Simulation summary

At the r2SCAN meta-GGA level, NaMoOF2 (space group C2/c, no. 15) shows a magnetization M of 0.00 μ_B/atom.